First-principles data

Ac4IrBr5 (Immm); r2SCAN+rVV10; average volume per atom: 35 Å3/atom